DFT results

Compound & Symmetry & Functional & Bulk modulus B [GPa] \\
\hline
B$_{2}$Se$_{4}$Sr & R$\bar{3}$ & r2SCAN+rVV10 & 28 \\